First-principles data

Formula	Space group	System	Theory	Result
Ac2Sn2O7	Fd-3m	-	HSE06	theoretical direct gap E_g^dir 3.99 eV; theoretical fundamental gap including spin–orbit effects 3.83 eV; density ρ 8.25 g/cc; ΔE vs. competing phases -102 meV atom⁻¹
tetragonal Hf3Os2Sb2	I4/mmm, No. 139	(001) facet	r²SCAN	work function φ 4.79 eV